Calculated properties

Within optB88-vdW, a (0 1 0)-oriented Sc₃NiZn₂ surface (space group Cmmm) (d_slab = 20.6 Å) is found to have a D(E) averaged from about 0.2 eV below to about 0.2 eV above EF of 0.832 states/eV per atom.

Within r2SCAN, a (1 1 0)-oriented Ba₂CaRuO₆ surface (space group Fm3̄m) (d_slab = 8.8 Å) (remark: not the ground state) is found to have a D(E) averaged from about 0.2 eV below to about 0.2 eV above EF of 0.177 states/eV per atom, a spin polarisation near the Fermi level of 100 % and a maximum local spin moment of 1.718 μ_B.

Within r2SCAN, the (110) surface of CoPt (space group I41/amd) (9.2 Å film) is found to have a D(E) averaged from about 0.2 eV below to about 0.2 eV above EF of 0.800 states/eV per atom, a spin polarisation near the Fermi level of -71.06 % and a maximum local spin moment of 2.182 μ_B.

Within HSEsol, a (0 1 0)-oriented PdAu₆In₂ surface (space group C2/m) (d_slab = 6.2 Å) is found to have a D(E) averaged from about 0.2 eV below to about 0.2 eV above EF of 0.219 states/eV per atom.

Within r2SCAN, a (11-20) film of PdSe2 (about 8 Å thick, with Pt for the outermost Pd) is found to have a D(E) averaged from about 0.2 eV below to about 0.2 eV above EF of 0.565 states/eV per atom.

a (0 1 0)-oriented AgCu₅ surface (space group Amm2) (d_slab = 6.6 Å) was studied in PBEsol, where its D(E) averaged from about 0.2 eV below to about 0.2 eV above EF equals 0.275 states/eV per atom.

Within LDA, a (1 0 0)-oriented Zr₄Zn₂S surface (space group C2/m) (d_slab = 8.9 Å) is found to have a D(E) averaged from about 0.2 eV below to about 0.2 eV above EF of 1.127 states/eV per atom.

Within PBEsol, a (1 0 0)-oriented Pt₃Cu₄ surface (space group C2/m) (d_slab = 5.2 Å) is found to have a D(E) averaged from about 0.2 eV below to about 0.2 eV above EF of 0.812 states/eV per atom.

Ti₄SiC₂Sb (space group P6̄m2) was studied in optPBE-vdW, where its D(E) averaged from about 0.2 eV below to about 0.2 eV above EF equals 0.535 states/eV per atom.

Within vdW-DF-C09, Ca₂LaCu₄Ga₂ (space group C2/m) is found to have a D(E) averaged from about 0.2 eV below to about 0.2 eV above EF of 0.608 states/eV per atom.

Within r2SCAN, a (110)-oriented film of HfTiNbSn (ca. 12 Å thick, outermost tin exchanged for lead) is found to have a D(E) averaged from about 0.2 eV below to about 0.2 eV above EF of 0.909 states/eV per atom.

Within HSE06, a (0 0 1)-oriented Ni₄Cu₄Zn surface (space group I4/mmm) (d_slab = 7.1 Å) is found to have a D(E) averaged from about 0.2 eV below to about 0.2 eV above EF of 0.328 states/eV per atom.

Within rev-vdW-DF2, a (1 1 0)-oriented Hf₅Pd₃ surface (space group P4/mmm) (d_slab = 11.4 Å) is found to have a D(E) averaged from about 0.2 eV below to about 0.2 eV above EF of 0.944 states/eV per atom.

a (112̄0)-oriented PtPd surface (space group P6̄m2) (d_slab = 4.1 Å) was studied in PBEsol (remark: doubtful), where its D(E) averaged from about 0.2 eV below to about 0.2 eV above EF equals 2.400 states/eV per atom.

Within LDA (VWN), a (1 1 0)-oriented TaPd surface (space group P4/mmm) (d_slab = 7.9 Å) is found to have a D(E) averaged from about 0.2 eV below to about 0.2 eV above EF of 1.201 states/eV per atom.

Within r2SCAN, a (112̄0)-oriented TaNb₂WC₄ surface (space group R3m) (d_slab = 7.8 Å) is found to have a D(E) averaged from about 0.2 eV below to about 0.2 eV above EF of 0.412 states/eV per atom.

Within OFR2, SrRuSb₂ (space group P4/nmm) (remark: doubtful) is found to have a D(E) averaged from about 0.2 eV below to about 0.2 eV above EF of 0.391 states/eV per atom.

Within HSE06, a (1 0 1)-oriented Nb₂Rh surface (space group I4/mcm) (d_slab = 6.0 Å) is found to have a D(E) averaged from about 0.2 eV below to about 0.2 eV above EF of 0.708 states/eV per atom.

a (1 0 0)-oriented Ag₂CuInS₄ surface (space group I4̄) (d_slab = 14.0 Å) was studied in PBEsol, where its D(E) averaged from about 0.2 eV below to about 0.2 eV above EF equals 0.496 states/eV per atom.

Within r2SCAN+D3(BJ), a (1 0 0)-oriented W₂IrRh surface (space group I4/mmm) (d_slab = 3.9 Å) is found to have a D(E) averaged from about 0.2 eV below to about 0.2 eV above EF of 0.839 states/eV per atom.

Within HSE12, a (0 0 1)-oriented PdHg surface (space group P2₁3) (d_slab = 13.0 Å) is found to have a D(E) averaged from about 0.2 eV below to about 0.2 eV above EF of 0.200 states/eV per atom.

a (0 1 0)-oriented Pt₃Ni₄ surface (space group Immm) (d_slab = 3.6 Å) was studied in PBEsol, where its D(E) averaged from about 0.2 eV below to about 0.2 eV above EF equals 1.734 states/eV per atom, its spin polarisation near the Fermi level equals -56.43 % and its maximum local spin moment equals 0.845 μ_B.

a (112̄0)-oriented Au₂SnSb surface (space group R3m) (d_slab = 6.2 Å) was studied in r2SCAN, where its D(E) averaged from about 0.2 eV below to about 0.2 eV above EF equals 0.459 states/eV per atom.

Ti₂CSb (space group P6₃/mmc) was studied in LDA, where its D(E) averaged from about 0.2 eV below to about 0.2 eV above EF equals 0.697 states/eV per atom.